rutile GeO2 (space group P42/mnm), As on Ge's site next to Ga on Ge's site, charge 0, atom: Ga with 6 O at 1.92 to 1.97 Å, part of the defect; r²SCAN ΔSCF (remark: such values missed their lab check, which had only other elements); core-level Ga 2p binding-energy shift (relative to Ga on Ge's site at charge -1): 0.47 eV; initial-state part of the Ga 2p shift (relative to Ga on Ge's site at charge -1): 0.47 eV; final-state (screening) part of the Ga 2p shift (relative to Ga on Ge's site at charge -1): 0.00 eV